According to DFT (r2SCAN), an ordered MgSe₀.₅S₀.₅(1 1 2) slab (P4̄m2) has a depth of the valence band maximum below the vacuum level in semilocal DFT of 6.59 eV and an electron affinity at the semilocal level of 3.12 eV.